Simulation summary

Calculations on a C atom (in C14H17Ru; bonded to 3 C and Ru; C-C 1.43 to 1.50 Å, C-Ru 2.17 Å) of the adsorbed product of the step Ru(EtCp)2 → C14H17Ru* + H* (Ru(EtCp)2 dissociates at a C-H bond of an ethyl's CH3) on pristine ruthenium (0001) substrate (adsorbed at a surface density of 0.99 × 10¹⁴ per cm²) with r²SCAN on r²SCAN+rVV10 geometries (remark: the product may have lower forms; the hole is probably overscreened in this small cell; a charge-transfer final state, so the main line may lie higher) yield a Q_Bader of C (final state, incl. core-hole charge) of -1.19 e and a Bader electrons gained by the adsorbate upon core-hole creation (overestimates the charge transfer) of 0.74.
Calculations on a C atom (in C9H24N3Zr; bonded to 2 H, N and C; C-N 1.47 Å, C-C 1.53 Å) of reacted Zr(NEtMe)4 (split into C9H24N3Zr (on O and Si) and C3H8N (on Si)) on dehydrated amorphous SiO₂ with strained, exposed Si sites and 1.4 free OH/nm² (adsorbed at a surface density of 0.69 × 10¹⁴ per cm²) with r²SCAN on r²SCAN+rVV10 geometries (remark: one small patch, and a learned potential made the glass; the surface is metastable, as it has a lower form; other products may be lower) yield a ground-state QTAIM charge of C of 0.36 e, a Q_Bader of C (final state, incl. core-hole charge) of -0.74 e and a Bader electrons gained by the adsorbate upon core-hole creation (overestimates the charge transfer) of 0.12.